MnC2N2S2, free-standing 2D crystal, at the lattice parameters of CoC2N2S2; DFT (LDA); D(E) averaged from about 0.2 eV below to about 0.2 eV above E$_F$: 0.260 states/eV per atom; spin polarisation of the electronic states near the Fermi level: -99.71 %; max. atomic spin moment m$_s$: 1.008 μ_B
1T-platinum diselenide [P$\bar{3}$m1]; PBE+D3(BJ) (remark: without LO-TO splitting); highest Γ-point phonon frequency: 216 cm^-1
Mg3ZnO4 [Cmmm], +1.5% uniaxial strain along [100]; DFT-PBE; volume per atom: 9.8 A^3/atom
Ti$_2$TaPd$_3$Ge$_3$ [Amm2], under biaxial strain of +3% in the (100) plane; LAK; D(E) averaged from about 0.2 eV below to about 0.2 eV above E$_F$: 0.548 states/eV per atom; E$_{strain}$: 17.04 meV atom⁻¹; avg. in-plane stress (+ = tension): 4.958 GPa
Ru2GeSi [Fm-3m]; DFT-PBE; volume per atom: 13.3 A^3/atom
rocksalt lanthanum nitride [Fm$\bar{3}$m], ε_[001] = +2.4%, uniaxial; MACE-MPA-0 (machine-learned potential); E$_{strain}$: 4.147 meV atom⁻¹; axial stress under uniaxial loading (tensile positive): 2.869 GPa
zirconium nitride [P6$_3$/mmc]; SCAN; D(E) averaged from about 0.2 eV below to about 0.2 eV above E$_F$: 0.324 states/eV per atom
C15 CaRh$_2$, external pressure of 10 GPa; LAK; D(E) averaged from about 0.2 eV below to about 0.2 eV above E$_F$: 0.928 states/eV per atom